Computed values

Within r²SCAN, magnesium on the hafnium site in monoclinic hafnium oxide (P2₁/c, no. 14) (charge 0, C1 symmetry, local vibrational mode: the only one, mainly a stretch of O-O) (remark: its lab check passed, but had no case like this; may lie within the host's longitudinal optical band) is found to have a ν_harm of 854 cm^-1, a harmonic vibrational frequency with ¹⁸O substituted for ¹⁶O at the defect O atom of 830 cm^-1 and a harmonic LVM frequency (¹⁸O instead of ¹⁶O on one atom 1.49 Å away from the defect oxygen) of 831 cm^-1.